First-principles data

- trigonal CdSiMoO6 in #149: PET-OMat-S+D3(BJ) (machine-learned potential) (remark: without LO-TO splitting) top zone-centre optical mode 761 1/cm
- orthorhombic Ir2Se3 (iridium(III) selenide) in #60, biaxially strained by +3% in the (001) plane, cell otherwise fixed: GGA-PBEsol (remark: doubtful) total energy per atom referenced to zero strain 34.16 meV per atom
- CoPtAl2 in P4/mmm: CHGNet 0.3.0 (machine-learned potential) mean atomic volume 13.2 Å3/atom
- rhombohedral LiAgSbNi3O8 in #160: PET-OMat-S (machine-learned potential) elastic stiffness c44 33.86 GPa